The (100) facet of Tl2Sb2SeS3 (space group P-1) was studied in r²SCAN+rVV10, where its specific surface energy equals 0.20 J m⁻².
The (001) facet of MoMn (space group Cmme) was studied in DFT-r2SCAN, where its specific surface energy equals 1.37 J m⁻².
The (310) facet of BiPt3O4 (space group Pm-3n) was studied in DFT-PBEsol (remark: perhaps lowered by a distortion), where its specific surface energy equals 0.34 J m⁻².
The (111) facet of rubidium stannate (space group Cmcm) was studied in DFT-r2SCAN, where its specific surface energy equals 0.56 J m⁻².
Within r²SCAN+U, the (310) facet of MnFe2F8 (space group Cmmm) is found to have a specific surface energy of 0.47 J m⁻².
The (001) surface of Cs8CrO5(N3)3F (space group P1) (no spin) was studied in r²SCAN+rVV10 (remark: perhaps lowered by a distortion), where its specific surface energy equals 0.30 J m⁻².
Within DFT-r2SCAN, the (001) facet of MgMn2Ga (space group I4/mmm) is found to have a specific surface energy of 1.07 J m⁻².
The (312) facet of CuAl2-type dichromium boride (spin-restricted) was studied in DFT-r2SCAN, where its specific surface energy equals 3.79 J m⁻².
Within r²SCAN+rVV10, the (331) surface of MgTe (space group F-43m) (remark: may be polar) is found to have a specific surface energy of 0.65 J m⁻².
Within r²SCAN+rVV10, the (110) facet of CsRb2TlAt4 (space group P4/mmm) is found to have a specific surface energy of 0.20 J m⁻².
The (210) facet of ZnMn4O5 (space group I-4) was studied in DFT-r2SCAN, where its specific surface energy equals 1.11 J m⁻².
Within DFT-r2SCAN, the (110) surface of Ag2HgZnBr4 (space group I-42m) is found to have a specific surface energy of 0.02 J m⁻².
Within DFT-r2SCAN, the (11-21) facet of Nb3Mn3BeSi2 (space group P-62m) is found to have a specific surface energy of 2.31 J m⁻².
The (001) facet of Fe4Ir (space group I4/m) was studied in DFT-r2SCAN, where its specific surface energy equals 2.72 J m⁻².
The (101) facet of LiSbBr4 (space group P2/m) was studied in r²SCAN+rVV10, where its specific surface energy equals 0.21 J m⁻².
The (001) facet of Pd3RhSe4 (space group P2/m) was studied in DFT-r2SCAN, where its specific surface energy equals 0.47 J m⁻².